Calculated properties

r²SCAN run on substitutional nitrogen impurity (N_O) in amorphous In-Ga-Zn-O of composition In:Ga:Zn = 2:2:1, O site originally coordinated by Ga (1.84 Å), Zn (2.02 Å) and In (2.09 Å) (remark: a learned potential made the glass; not checked against measurements, and a related check on crystals missed; the RPA puts such levels lower in energy; one site in one model) finished: (+/−) level's depth below the conduction band minimum = 0.46 eV